Calculated properties

r²SCAN+rVV10 run on bare Si(001)-2×1, band of the twist of SiH2 bonded to C and Ge (mixed with the rock of CH3 bonded to Si; one mode per cell) at the reacting site after the step SiH3CH3(g) → SiH2CH3* + H* (at neighbouring atoms of two dimers in one row (bare Si and bare Ge)), supercell cross-section 2.4 nm² (remark: the product may have lower forms) finished: share of the named motion in the band = 75 %
r²SCAN+rVV10 run on SiO2(101) (α-cristobalite, 4.9 NH2/nm²), band of the rock of CH2 bonded to C and N (mixed with the rock of CH3 bonded to C; rock of CH3 bonded to N; the higher in wavenumber of 2 such; one mode per cell) at the reacting site after the step N-H* + Hf(NEtMe)4 → N-Hf(NEtMe)3* + HNEtMe, supercell cross-section 1.6 nm² (remark: one of several forms of this termination; the product may have lower forms) finished: share of the named motion in the band = 34 %
r²SCAN+rVV10 run on hydroxylated (-111)-oriented monoclinic HfO2 surface with 2.3 × 10¹⁴ terminal and 2.3 × 10¹⁴ bridging OH per cm², band of the skeletal bend at Hf bonded to F and six O (mixed with the Hf-O stretch of OH bonded to two Hf; skeletal bend at OH bonded to two Hf; the 4th highest in wavenumber of 4 such; one mode per cell) at the reacting site after the step O-H* + WF6 → O-WF5* + HF, supercell cross-section 1.3 nm² (remark: the product may have lower forms; less sure, as it couples to atoms that were held) finished: share of the named motion in the band = 31 %